Computed values

r2SCAN+rVV10//rev-vdW-DF2 run on MoO2 on Si-precovered (14.8 nm⁻²), Si-terminated Mo3Si(110), periodic surface cell of 1.35 square nanometres (remark: the same calculation in rev-vdW-DF2 missed its lab check on clean surfaces; the surface itself rearranges; a ligand has nearly left the adsorbed molecule; the layer has a lower arrangement that the search missed) finished: binding energy to the surface (negative if bound) = -5.46 eV, change in E_ads with respect to the pristine surface (positive = less strongly bound) = 0.47 eV